DFT results

When W replacing Hf adjacent to interstitial H in monoclinic HfO₂ in #14 (net spin 2 μB at charge +1 and 1 μB at charge 0, in a metastable form at charge +1) is calculated with DFT-HSE06, the configuration coordinate displacement ΔQ for the +1/0 transition is 4.53 amu^½ Å and the maximum ionic displacement between the +1 and 0 charge states is 1.17 Å.
We ran DFT-HSE06 on O replacing C adjacent to a C vacancy defect in 4H-SiC in #186 (on the hexagonal site of C and the quasi-cubic site of C, net spin 1 μB at charge +3 and 0 μB at charge +2) (remark: one charge is never the lowest (negative U); the pair isn't bound at some charges) and found that its configuration coordinate displacement ΔQ for the +3/+2 transition is 1.36 amu^½ Å and its maximum ionic displacement between the +3 and +2 charge states is 0.15 Å.